First-principles data

1. NiGe (P213): HSE12s (remark: without LO-TO splitting) highest zone-center phonon 256 cm⁻¹
2. SrZrP2O8 (C2/m), on the lattice of BaZrP2O8: r2SCAN meta-GGA lowest optical phonon at the zone centre (negative if imaginary) -34.34 cm⁻¹, mean electronic relative permittivity 2.818, long-wavelength refractive index (mean over directions) 1.679
3. CdZrIrNi (F-43m): BLYP+SOC calculated band gap 0.00 eV
4. triclinic Ge1 P3 Sb1 Si1 Zn2 (P1, #1): DFT (PBEsol) (remark: without LO-TO splitting) highest zone-center phonon 456 cm⁻¹
5. cubic Al2 Ru1 Ti1 (F-43m, #216): r2SCAN meta-GGA lattice constant a 6.118 Å, density 5.887 g/cm³, mean distance to the nearest neighbour 2.649 Å
6. cubic Cr1 Ta1 (Pm-3m, #221): r2SCAN meta-GGA bulk modulus 235 GPa
7. tetragonal Ag1 Sc1 Se4 Si1 (I-4, #82): HSE06 hybrid DFT volume 26.4 Å³ per atom
8. cubic In1 Ir1 Mg1 Zr1 (F-43m, #216), uniaxial ε_[110] = +3%, ε⊥ = 0: DFT-LDA energy relative to the unstrained cell 12.07 meV/atom, uniaxial stress, positive in tension 7.065 GPa
9. rhombohedral Al1 Cl6 Ru1 (R-3m, #166): rVV10 (remark: not the ground state) magnetic moment 0.00 μB per atom
10. orthorhombic Hf4 Sc1 Ti1 (Amm2, #38): AM05 (remark: doubtful: it includes the strain energy of another functional's geometry) energy of mixing from ScTi5 and ScHf5 in the P-62m structure 15.95 meV/atom
11. tetragonal F4 Ga1 K1 (P4/mmm, #123): HSE06 hybrid DFT formation energy -2.86 eV per atom
12. rhombohedral Al2 In2 N7 Sc3 (R-3m, #166), biaxially strained by -1% in the (0001) plane: PET-OMat-S (machine-learned potential) lowest optical phonon at the zone centre (negative if imaginary) 73.19 cm⁻¹